Computed values

- N vacancy with 2 F atoms added near the interface between SiO2 and GaN(1-100), z = 0.5 Å into GaN, with z = 0 at interface 1: r2SCAN (remark: one site in one model; one charge is only metastable; the same calculation in HSE06 missed its lab check) Et − Ev (+1/0), GaN 2.75 eV